Crystal; Space group; Case; Functional; Remark; Result
surface-bound Al(N(CH3)2)Cl2 on NiAl (100), Al-terminated; -; -; detailed balance with unit sticking on r2SCAN+rVV10//rev-vdW-DF2; the same calculation in rev-vdW-DF2 missed its lab check on binding energies; "log₁₀ of the desorption rate coefficient in s⁻¹ at 200 °C -15.9; log₁₀ of the desorption rate coefficient in s⁻¹ at 300 °C -10.0; log₁₀ of the desorption rate coefficient in s⁻¹ at 400 °C -5.9"
aqueous cleavage of the Si-C bond of SiF3-CH=CH2 (a cluster model of a low-k film, as made or after a plasma) by acid hydrolysis with H3O⁺; -; 3 further explicit waters, etchant at 1 mol/L, associative path; PBE0-D3(BJ)/SMD//B3LYP-D4; "this method missed its lab check; probably too high, as the hydronium must stay beside the bond"; "Gibbs energy change ΔG for forming the prereaction complex from the separated reactants at 25 °C 37.4 kJ mol⁻¹; free energy ΔG of the reaction intermediate referenced to infinitely separated reactants (adduct, 25 °C) 58.0 kJ mol⁻¹; Gibbs energy of the second transition state relative to the separated reactants (Si-O forms, Si-C breaks and 2 H transfers, 25 °C) 140.3 kJ/mol; G(product complex) − G(separated reactants) at 25 °C -31.7 kJ mol⁻¹"
hexagonal La2O3; P-3m1; Fe on La's site, charge +2, spin 7/2, about Cs symmetry, nucleus: O with 1 Fe at 1.91 Å and 3 La at 2.36 to 2.43 Å, 1.91 Å from the atom with the most spin; hybrid DFT (HSE06); -; "¹⁷O principal hyperfine coupling constant (smallest in magnitude) -6.58 MHz; ¹⁷O principal hyperfine coupling constant (middle by magnitude) -6.95 MHz; largest-magnitude principal value of the ¹⁷O hyperfine tensor -12.5 MHz; core spin-polarisation contribution to A_iso(¹⁷O) 3.78 MHz"
amorphous In-Zn oxide (In:Zn = 1:2); -; "Zn atom (bonded to 5 O; to 6 O without the defect; 2.33 Å from the defect) at an O vacancy (charge 0; the missing O was bonded to 4 Zn; nearest metals Zn at 1.4 Å, Zn at 1.6 Å, Zn at 1.7 Å, Zn at 2.3 Å and Zn at 3.1 Å)"; LAK on r2SCAN geometries; "such values missed their lab check; a learned potential made the glass; the sign means little, as η is near 1"; ⁶⁷Zn NQCC (C_Q) -15.5 MHz
Si; Fd-3m; Cr substituting for Si at the interstitial-type Frank partial, Burgers vector 1/3⟨111⟩, line along ⟨110⟩, fault plane (111), core structure: 5/7 ring, with every atom fourfold, one defect per 15.4 Å of line; DFT (r2SCAN); -; "nearest-neighbor distance of Cr at the dislocation core, charge state 0 2.48 angstrom; Löwdin atomic charge of Cr at the dislocation core (defect charge state 0) 0.74 e; m_Hirshfeld(Cr) at the dislocation core, q = 0 3.54 μB; distance of the lowest-energy site from the dislocation core centre, charge state 0 1.7 angstrom; Voronoi excess volume, before segregation, of its most favourable core site at charge 0 5.0 %"
Ni(CH2CHCH2)2* → Ni(CH2CHCH2)* + CH2CHCH2* on Si-terminated NiSi2(111) with 15.6 preadsorbed Si atoms/nm²; -; 1.15 nm² cell; optB88-vdW//rev-vdW-DF2; the same calculation in rev-vdW-DF2 missed its lab check on clean surfaces' barriers; "E_a from the adsorbed reactant 0.14 eV; TS energy vs. gas-phase reactant -1.95 eV; transition-state energy relative to that on the clean surface, both referenced to the gas phase 0.88 eV"
Ru; Fm-3m; in shear on (110) along [1-10], other stresses relaxed; DFT (r2SCAN); past the first instability in r2SCAN; "elastic strain energy per atom at a shear strain of 29.8% 470.0 meV atom⁻¹; elastic strain energy per atom at a shear strain of 31.5% 512.1 meV atom⁻¹"
ligand-exchange pathway from TaH3Br2 + SiH4 to TaH4Br + SiH3Br in the gas phase; -; -; ωB97X-D3(BJ); -; "ΔS‡(298 K, 1 bar) relative to separated reactants on the singlet surface -164.9 J/(mol K); ZPVE term in the enthalpy barrier for the singlet channel with respect to infinitely separated reactants 14.9 kJ mol⁻¹"